InGaZnO4 in a low-density amorphous state at 4.75 g/cm³, Ga atom (bonded to 4 O; 2.45 Å from the defect) at an O vacancy holding two H (charge +2; as one H on metal and a hydroxyl; the missing O was bonded to 2 In and 1 Ga; nearest metals Ga at 1.7 Å, In at 2.0 Å, In at 2.4 Å, Ga at 3.3 Å and Zn at 3.8 Å) by LAK on r²SCAN geometries (remark: such values missed their lab check; a learned potential made the glass) -> ⁷¹Ga QCC (C_Q) 14.5 MHz